Calculated properties

compound; space group; method; result
Ni3Au2Bi; P-6m2; r2SCAN; "ρ 12.86 g/cc; average nearest-neighbor distance 2.568 Å; lattice parameter along the a axis 5.131 Å; unit cell dimension c 4.412 Å; Au-site bond length averaged over the 6 nearest neighbours 2.603 Å"
Sr₂Cu₃AgTe₄; C222, #21; HSE06; "ρ 6.381 g/cc; average nearest-neighbor distance 2.856 Å; lattice parameter along the a axis 5.975 Å; lattice parameter b 14.41 Å; unit cell dimension c 5.950 Å; average distance from Ag to its 8 nearest neighbors 2.894 Å"
AgZn₃InO₅; P1, #1; PBEsol; "ρ 6.242 g/cc; average nearest-neighbor distance 1.996 Å; lattice parameter along the a axis 5.421 Å; lattice parameter b 5.808 Å; unit cell dimension c 8.904 Å; O-site bond length averaged over the 4 nearest neighbours 2.063 Å"
CsGaBr₃; P-1, #2; PBEsol; "ρ 3.807 g/cc; average nearest-neighbor distance 2.644 Å; lattice parameter b 7.430 Å; unit cell dimension c 8.641 Å; avg. NN distance (Br) 2.396 Å"
Cs₂HgSnSe₄; I-4, #82; HSE06; "ρ 5.032 g/cc; average nearest-neighbor distance 2.841 Å; lattice parameter along the a axis 8.055 Å; unit cell dimension c 9.166 Å; Sn-site bond length averaged over the 4 nearest neighbours 2.544 Å"
Ga₃PAsSb; Cm, #8; r2SCAN; "ρ 5.098 g/cc; average nearest-neighbor distance 2.429 Å; lattice parameter along the a axis 13.47 Å; lattice parameter b 4.066 Å; unit cell dimension c 5.742 Å; angle between the a and c axes of the conventional cell 115.2 °"
FeRuSi₂; P4/mmm, #123; r2SCAN; "ρ 7.736 g/cc; average nearest-neighbor distance 2.458 Å; average distance from Fe to its 8 nearest neighbors 2.458 Å; average distance from Ru to its 8 nearest neighbors 2.458 Å"
Rh₃CuIn₄; P4/mmm, #123; r2SCAN; "ρ 10.48 g/cc; average nearest-neighbor distance 2.774 Å; lattice parameter along the a axis 3.194 Å; unit cell dimension c 12.91 Å; In-site bond length averaged over the 8 nearest neighbours 2.776 Å"